compound; symmetry; system; theory; remark; work function [eV]
triclinic Be2H3BO5; P1, #1; two-dimensional (2D) nanosheet, 3 layers; HSE12s; doubtful; 2.33